DFT results

According to ωB97X-D3(BJ), the reactant complex of the gas-phase abstraction Ru(cymene)(tmm) + F → Ru(cyclo[C(C(CH3)2)CHCHC(CH3)CHCH])(tmm) + HF (doublet; cymene: p-cymene, tmm: trimethylenemethane) has a C-H distance (bond that the reaction breaks) of 1.10 Å, a C-H Mayer bond order (bond that the reaction breaks) of 0.93, a F-H distance (bond that the reaction forms) of 3.32 Å and a F-H Mayer bond order (bond that the reaction forms) of 0.00.